Calculations on S at the Σ5(001) twist GB in fcc Ir (substitutional at Ir site, 2.71 solute atoms/nm²) with r2SCAN + Landauer transport (remark: this method missed its lab check on pure metals' clean boundaries; the solute changed the boundary's structure; may not be converged) yield a specific resistance added to the clean boundary's of 0.196 fΩ m², a specific resistance of 0.800 fΩ m², a mean electron reflection probability of 61.8 % and a Landauer conductance per area of 0.7730 ×10¹⁵ S/m². Calculations on a C atom (in C8H23N4Ta; bonded to 2 H and N) of the adsorbed product of the step O-Ta(NMe2)4* + H → O-Ta(NMe2)3(NMeCH2)* + H2 (earlier: Ta(NMe2)5 binds at O-H and loses NMe2 as HNMe2) on α-cristobalite SiO2(101) with 4.9 single silanols per nm² (coverage 0.61 per nm²) with PBEsol ΔSCF on r2SCAN+rVV10 geometries (remark: not checked against measurements; the product may have lower forms) yield a core-level C 1s binding-energy shift (relative to C bonded to 3 H and N in gaseous Ta(NMe2)5) of -0.75 eV. Calculations on a Ga atom (neighbours O at 1.78, 1.91 and 1.92 Å; H at 1.59 Å; nearest metal Ga at 2.97 Å; 1.59 Å from the defect) at an O vacancy holding one H (charge +1; as H on metal; the missing O was bonded to 4 Ga; nearest metals Ga at 1.9 Å, Ga at 2.2 Å, Ga at 2.3 Å, Ga at 2.5 Å and Ga at 3.3 Å) in amorphous In-Ga oxide (In:Ga = 1:5) with DFT-r2SCAN (remark: such values missed their lab check; a learned potential made the glass) yield a quadrupole coupling C_Q of ⁷¹Ga of 29.6 MHz and a field-gradient asymmetry η of 0.73. Calculations on La migration by the vacancy mechanism in CoSi2 in Fm-3m (on Si's site, paired with a vacancy of Si) with DFT-r2SCAN (remark: this method missed its lab check; a structure wasn't relaxed in its final electronic state; an upper bound) yield an activation energy of diffusion at a fixed vacancy concentration of -0.39 eV. Calculations on initially clean rutile SnO2(110) with 1.6 adsorbed HF molecules per nm² (A = 1.29 nm² per surface cell) with r2SCAN+rVV10 (remark: sensitive to the slab's thickness) yield a mean Bader charge (added H bonded to 1 O) of 0.64 e and a mean H-O bond length (added H bonded to 1 O) of 0.976 Å. Calculations on the transition state of the gas-phase abstraction Mo((CH3)3CN)2Cl2 + CH3 → Mo((CH3)3CN)2Cl + CH3Cl (on the S = 1/2 spin surface) with ωB97X-D3(BJ) yield a Mo-Cl distance (breaking bond) of 2.30 Å, a Mo-Cl Mayer bond order (breaking bond) of 0.85, a C-Cl distance (forming bond) of 2.15 Å and a C-Cl Mayer bond order (forming bond) of 0.47. With DFT-r2SCAN, we obtain for Y-substituted InGaZnO4 (R3m, 11.1% of the Ga sublattice, 1.4×10²¹ cm⁻³) (crystal with separate Ga and Zn layers, neutral dopants in a periodic supercell, undoped r2SCAN lattice parameters, without SOC) (remark: not checked against measurements) a number of free carriers per dopant in the host's bands of 0.00. Calculations on initially bare Si0.5Ge0.5(100)-p(2×2) with buckled dimers after adsorption of 1.6 O per nm² (A = 1.23 nm² per surface cell) with r2SCAN+rVV10 (remark: a rebuilt layer, which a real surface needn't reach; from a provisional projection; one random arrangement of the alloy) yield a mean ICOHP of the intact back bonds to Ge, Si before the modification (surface Si bonded to 2 O of the added atoms) of -5.23 eV and a mean ICOHP of the intact back bonds to Ge, Si after the modification (surface Si bonded to 2 O of the added atoms) of -5.39 eV. With PBEsol on rescaled r2SCAN geometries, we obtain for an added sulfur atom in amorphous WN (in one cell, at the most stable site, with nearby atoms W 2.50, W 2.52, W 2.53, W 2.59, N 2.63, W 2.65, N 2.70, W 2.77, N 2.80 Å away, without zero-point energy) (remark: not checked against measurements; a learned potential made the glass) a solution energy at the most stable site (per atom, from triplet S2 gas) of -1.29 eV. Calculations on cleavage through a sheet of Pb on Ru sites in the (0001) plane of Ru in P63/mmc (3.95 Pb per nm² or 1 per 4 primitive cells of the plane, neutral cell, cut between atomic planes 2.13 Å apart) with DFT-r2SCAN (remark: this method missed its lab check; r2SCAN probably overstates the clean faces' magnetism) yield a change in the relaxed work of separation per Pb atom (its segregation energy from the crystal to the new surface, negative if it embrittles) of -3.58 eV and a relative change in the relaxed work of separation (from the pure crystal's) of -39.5 %. With LAK on r2SCAN geometries, we obtain for an O atom (bonded to 3 In and 1 Ga; to 2 In and 1 Ga without the defect; 2.41 Å from the defect) at an O vacancy (charge +2; the missing O was bonded to 2 In and 2 Ga; nearest metals In at 1.8 Å, Ga at 2.1 Å, In at 2.2 Å, Ga at 2.6 Å and Ga at 3.4 Å) in amorphous InGaO_x (In/Ga = 2/1) (remark: such values missed their lab check; a learned potential made the glass; includes a lasting rearrangement of the glass) a quadrupole coupling C_Q of ¹⁷O of 3.90 MHz. With r2SCAN+rVV10, we obtain for one C atom on suspended monolayer hexagonal BN with a tetravacancy of one N and its three bonded neighbours (remark: not checked against measurements; roughly relaxed, and needn't be a minimum or a saddle) an energy relative to the free atom (held at the neck of the widest channel) of -1.43 eV. Calculations on the band of the Si-C stretch of CH3 bonded to Si (mixed with the rock of CH3 bonded to Si; 2 modes per cell) at the reacting site after the step O-H* + O-SiMe2(NMe2)* → (O)2SiMe2* + HNMe2 (earlier: SiMe2(NMe2)2 binds at O-H and loses NMe2 as HNMe2) on amorphous InGaZnO4 surface carrying 6.9 × 10¹⁴ OH/cm² (A_cell = 1.2 nm²) with DFT-PBEsol (remark: one small patch, and a learned potential made the glass; the product may have lower forms) yield a mean length of the stretching bonds of 1.875 Å. With DFT-r2SCAN, we obtain for an O atom (bonded to 4 In; 3.16 Å from the defect) at an O vacancy (charge +2; the missing O was bonded to 3 In; nearest metals In at 2.3 Å, In at 2.4 Å, In at 2.8 Å, In at 3.6 Å and In at 3.6 Å) in amorphous In-Ga-Zn oxide (In:Ga:Zn = 4:1:1) (remark: not checked against measurements; a learned potential made the glass; includes a lasting rearrangement of the glass; without the cell's charged background, about 0.2 eV higher per unit of positive charge; with the core hole its sign may differ) an initial-state O 1s binding-energy shift (relative to its element's mean in the defect-free film) of -0.21 eV and an initial-state O 1s binding-energy shift (relative to the same atom without the defect) of 0.17 eV. With RPBE on rescaled r2SCAN geometries, we obtain for rhenium in No. 194 (remark: not checked against measurements) a bulk ballistic conductance per area at 300 K (along [0001]) of 1.49 ×10¹⁵ S/m². With DFT-HSE06, we obtain for the Zr-Zr pair (ZrAl–ZrAl) in alpha-alumina in No. 167 (charge -1, spin 1/2, about Ci symmetry, nucleus: Al with 6 O at 1.82 to 1.99 Å, 3.24 Å from the atom with the most spin, mean of 2 alike) (remark: the isotropic part lacks core polarization) a principal ²⁷Al hyperfine value (smallest in size) of 20.5 MHz, a principal ²⁷Al hyperfine value (middle in size) of 20.7 MHz and a principal ²⁷Al hyperfine value (largest in size) of 21.9 MHz. Calculations on Mg on Si's site next to Ti on Si's site in beta-Si3N4 in P63/m (charge -2, atom: Mg with 4 N at 1.94 to 1.95 Å, part of the defect) with r2SCAN ΔSCF (remark: such values missed their lab check, which had only other elements; the frozen core may make Mg's shifts 10 to 20% too large) yield a core-level Mg 2p binding-energy shift (relative to Mg on Si's site at charge -2) of 0.15 eV, an initial-state part of the Mg 2p shift (relative to Mg on Si's site at charge -2) of 0.19 eV and a final-state (screening) part of the Mg 2p shift (relative to Mg on Si's site at charge -2) of -0.04 eV. With LAK on r2SCAN geometries, we obtain for a Zn atom (bonded to 4 O; 3.50 Å from the defect) at an O vacancy (charge +2; the missing O was bonded to 1 In and 2 Zn; nearest metals In at 2.2 Å, Zn at 2.7 Å, Zn at 2.8 Å, Zn at 2.8 Å and Zn at 3.0 Å) in a-In–Ga–Zn–O with cation ratio In:Ga:Zn = 5:1:6 (remark: such values missed their lab check; a learned potential made the glass; includes a lasting rearrangement of the glass) a quadrupole coupling C_Q of ⁶⁷Zn of 34.3 MHz. Calculations on the gas-phase ligand exchange Sn(CH3)2Cl2 + Al(CH3)3 → Sn(CH3)3Cl + Al(CH3)2Cl with PBE0-D3(BJ)//ωB97X-D3(BJ) (remark: not checked against measurements) yield a reaction enthalpy at 298 K of -60.3 kJ/mol. Calculations on thermal Pt ALD on Pt(111) (Pt(acac)2 + O3) (doses: 10 Pa for 2 s then 100 Pa for 10 s, with 5 s purges, acac: acetylacetonate) with a mean-field microkinetic model on rev-vdW-DF2 (worse than guessing on published processes) (remark: this model missed its lab check; the model has no sink for the precursor's carbon, so any that stays limits growth; saturation is unsure, as dense layers rebuild the surface; the precursor may go on decomposing, so the real window may end far lower; the film may be impure) yield a lowest temperature of the ALD window (scanned from 50 to 400 °C) of 175 °C. With harmonic transition-state theory on optB88-vdW//rev-vdW-DF2, we obtain for the reaction CH3OH* → CH2OH* + H* on Rh(211) precovered with 1.7 (EtCp) per nm² (1.78 nm² cell) (remark: the same calculation in rev-vdW-DF2 missed its lab check on clean surfaces' barriers; any barrier to entering the layer is left out) a log10 of the reaction probability per collision from the gas (300 °C, if the layer doesn't block it) of -2.0. With LC-ωPBE-D3(BJ)/SMD//B3LYP-D4, we obtain for the wet-etch step in which HF and H3O⁺ in water jointly break the Ge-O bond of the GeO cluster model Ge(OH)-OGeOH (with 3 extra water molecules treated explicitly, 1 mol L⁻¹ preassembled etchant, via an associative pathway) (remark: this method missed its lab check; the change with temperature is unreliable) a log10 of the Eyring rate per bond in s⁻¹ (80 °C, 1 mol/L of preassociated etchant) of 8.5. With PBEsol with a finer k-mesh on r2SCAN+rVV10 geometries, we obtain for a short-circuited Pt(111)/Hf0.5Zr0.5O2(111)/Pt(111) capacitor with the film in the ferroelectric Pca2_1 phase (6 cation planes thick, ordered alloy, fcc Pt strained to fit the film, abrupt single-domain model, polarization counted from cubic fluorite, polarized from bottom to top, with one O vacancy just under cation plane 2 from the bottom (by its place in the cubic fluorite), on a site that is fourfold in the bulk, one per 45 Å², neutral cell) (remark: not checked against measurements; an electrode reconstructed; includes a local reversal of the film's polarization) a vacancy formation energy (relative to O2 at 0 K, uncorrected) of 3.52 eV. Calculations on a recoiling Se atom in WSe2 (2H polytype, bonded to 3 W, 150-atom cell at 0 K, at r2SCAN+rVV10's lattice, kicked along [-1 0.24 0.76 0.03], 38° from pointing at a bonded neighbour, on a line that passes 1.0 Å from the Se atom 3.1 Å ahead, one trajectory after a recoil of 27.1 eV) with r2SCAN molecular dynamics yield a kinetic energy of the struck atom (at 5.48 fs) of 25.70 eV, a kinetic energy of the struck atom (at 8.34 fs) of 23.66 eV, a kinetic energy of the struck atom (at 12.93 fs) of 18.98 eV, a kinetic energy of the struck atom (at 18.13 fs) of 14.42 eV, a kinetic energy of the struck atom (at 28.34 fs) of 9.89 eV and a kinetic energy of the struck atom (at 42.79 fs) of 8.20 eV.